vdW-DF-cx predicts that a sheet of SnBiSbTe4 [R3m] (1 layer) (remark: doubtful) has a CBM depth below vacuum of 4.24 eV. PBE+D3(BJ) predicts that Ti2Cl3I3 [Pm, monoclinic] (remark: doubtful) has a spin polarisation in the vicinity of the Fermi level of 20.88 %. PBE gives an isolated sheet of WMoTe3S (remark: doubtful) a density of states N(E) averaged over approximately E_F ± 0.4 eV of 0.260 states/eV per atom. r2SCAN predicts that RuFe2Ni [P4/mmm, tetragonal] has a magnetic moment per atom of 2.08 μ_B/atom. Measurements on WN (phase not stated) find a work function of 5 eV. AM05 gives the (10-10) surface of WN [P63mc] (7.5 Å film) (remark: doubtful: the cells may differ in a second way, such as a distortion that only some of them made, so their differences needn't come from the stated change) a workfunction of 4.25 eV. vdW-DF-cx gives BaSrCuWO6 [I-4, tetragonal] (remark: doubtful: it relaxed to a cell whose proportions differ from the given one's by over 8%) a ΔE_f of -2.60 eV per atom. LDA predicts that the (110) surface of zinc blende aluminum arsenide (film 4.1 angstroms in thickness) (remark: doubtful: it includes the strain energy of another functional's geometry) has an E_surf of 0.74 J/m^2. PBEsol gives tin substituting for antimony in a sheet of BiSbSeTe2 (1/4 substitution) an a-axis length of 4.210 Å, a unit-cell edge length b of 7.291 Å, a separation of the outermost nuclei along the surface normal of 7.148 Å, an avg. dopant–NN distance (6 neighbors) of 2.965 Å and a relative change in area per atom of 0.242 %. PET-OMat-S (machine-learned potential) predicts that Li3Cl2Br [I4/mmm, tetragonal] has a bulk modulus B_0 of 29 GPa. WC predicts that the (11-20) surface of Ga2CO [R3m, rhombohedral] (film 4.9 angstroms in thickness) (remark: doubtful) has a density of states N(E) averaged over approximately E_F ± 0.2 eV of 0.129 states/eV per atom. PBE predicts that the (010) surface of MgZnO2 [Pmc21] (5.7 Å film) has an E_surf of 0.85 J/m^2. PBE gives Ga3Al3As5Sb [P3m1, trigonal] an a-axis length of 4.113 Å and a unit cell dimension c of 20.34 Å.